[revTPSS] KTlInBr3 [#44] (remark: doubtful: it includes the strain energy of another functional's geometry): mixing enthalpy with respect to Immm KTl2Br3 and Immm KIn2Br3 = 0.143 meV/atom